Simulation summary

ωB97M-V/SMD//B3LYP-D4 run on the aqueous cleavage of the Si-N bond of Si(NH2)2F-NHSiH3 (a cluster model of silicon nitride) by water (helped by H2PO4⁻), 3 further explicit waters, etchant at 1 mol/L, associative path (remark: this method missed its lab check) finished: electronic energy of the sixth intermediate relative to the separated reactants (adduct) = -112.1 kJ/mol, electronic energy of the seventh transition state relative to the separated reactants (H transfer) = -110.5 kJ/mol, electronic energy of the seventh intermediate relative to the separated reactants (adduct) = -136.5 kJ/mol, electronic energy of the eighth transition state relative to the separated reactants (Si-N breaks) = -102.2 kJ/mol, electronic energy of the product complex relative to the separated reactants = -134.6 kJ/mol
ωB97M-V/SMD//B3LYP-D4 run on the aqueous cleavage of the Si-N bond of Si(NH2)2F-NHSiH3 (a cluster model of silicon nitride) by water (helped by H2SO4), 3 further explicit waters, etchant at 1 mol/L, its parts already together, associative path (remark: this method missed its lab check) finished: electronic energy of the sixth intermediate relative to the separated reactants (adduct) = -134.3 kJ/mol, electronic energy of the seventh transition state relative to the separated reactants (Si-O forms) = -123.7 kJ/mol, electronic energy of the seventh intermediate relative to the separated reactants (adduct) = -180.8 kJ/mol, electronic energy of the eighth transition state relative to the separated reactants (H transfer) = -183.1 kJ/mol, electronic energy of the eighth intermediate relative to the separated reactants (adduct) = -190.9 kJ/mol, electronic energy of the ninth transition state relative to the separated reactants (Si-N breaks) = -160.8 kJ/mol
ωB97M-V/SMD//B3LYP-D4 run on the aqueous cleavage of the Si-N bond of Si(NH2)2(OH)-N(SiH3)2 (a cluster model of silicon nitride) by water (helped by H3PO4), 3 further explicit waters, etchant at 1 mol/L, associative path (remark: this method missed its lab check) finished: electronic energy of the sixth intermediate relative to the separated reactants (adduct) = -118.7 kJ/mol, electronic energy of the seventh transition state relative to the separated reactants (H transfer) = -86.7 kJ/mol, electronic energy of the seventh intermediate relative to the separated reactants (adduct) = -89.2 kJ/mol, electronic energy of the eighth transition state relative to the separated reactants (H transfer) = -83.2 kJ/mol, electronic energy of the eighth intermediate relative to the separated reactants (adduct) = -131.5 kJ/mol, electronic energy of the ninth transition state relative to the separated reactants (Si-N breaks) = -113.4 kJ/mol
ωB97M-V/SMD//B3LYP-D4 run on the aqueous cleavage of the Si-N bond of Si(NH2)2(OH)-NHSiH3 (a cluster model of silicon nitride) by acetic acid, 3 further explicit waters, etchant at 1 mol/L, associative path (remark: this method missed its lab check) finished: electronic energy of the sixth intermediate relative to the separated reactants (adduct) = -81.3 kJ/mol, electronic energy of the seventh transition state relative to the separated reactants (Si-N breaks) = -60.5 kJ/mol, electronic energy of the product complex relative to the separated reactants = -116.5 kJ/mol